Calculations on Ga4Sr7Ba3 (C2/m) with r2SCAN yield an elastic tensor component C46 of 0.5 GPa.
Calculations on Zn2PdLa (Cmcm) with r2SCAN yield an unscreened Drude plasma energy of 4.09 eV, a minimum principal-axis bare plasma energy ħω_p,min of 3.13 eV, a lowest volume plasmon energy E_p of 12.04 eV, a −ε_1/ε_2 at 633 nm of 0.03, a solar absorptance of an opaque sample of 40 % and a T_vis of a 10 nm film of 22 %.
With r2SCAN+rVV10, we obtain for LaTlSiSe4 (P2_1) a Si-site V_zz of -0.97 ×10²¹ V/m² and a Si quadrupolar asymmetry parameter η_Q of 0.51.
Calculations on TcFr3O3 (P2_1/m) with r2SCAN+rVV10 yield a V/N of 27.7 A^3/atom.
With r2SCAN+rVV10, we obtain for PuBeCsSe3 (P2_1/m) an electron effective mass along [010] of 8.0 m_e.
Calculations on Ba6Ag2O (P21/c) with r2SCAN yield an elastic tensor component C11 of 30.1 GPa, an elastic tensor component C12 of 11.3 GPa, an elastic tensor component C13 of 12.1 GPa, an elastic tensor component C22 of 27.0 GPa, an elastic tensor component C23 of 14.4 GPa and an elastic tensor component C33 of 24.3 GPa.
With r2SCAN+rVV10, we obtain for Tc2HgSrO8 (P-3m1) a mean atoms-in-molecules (AIM) charge on Sr of 1.72 e, a mean atoms-in-molecules (AIM) charge on Hg of 0.14 e, a mean atoms-in-molecules (AIM) charge on Tc of 2.62 e and a mean atoms-in-molecules (AIM) charge on O of -0.89 e.
Calculations on Ba2Ni2Sn2N (C2/m) with r2SCAN yield a V/N of 24.5 A^3/atom.
With r2SCAN+U, we obtain for V7SrO12 (C2/m) a μ_0M of 0.73 T and a spin polarization of the density of states at the Fermi level of 100 %.
Calculations on Al5TaTi4 (P4/mmm) with r2SCAN yield an avg. Bader vol. (Ti) of 13.0 Å^3, an avg. Bader vol. (Ta) of 19.8 Å^3 and an avg. Bader vol. (Al) of 18.0 Å^3.
Calculations on KHTeOF4 (P2_1) with r2SCAN yield an elastic tensor component C44 of 5.0 GPa, an elastic tensor component C55 of 10.6 GPa, an elastic tensor component C66 of 8.8 GPa, an elastic tensor component C15 of 3.5 GPa, an elastic tensor component C25 of 1.5 GPa and an elastic tensor component C35 of 4.0 GPa.
Calculations on TlCoNbS3 (P21/m) with r2SCAN yield a net spin moment of 0.00 μ_B/atom.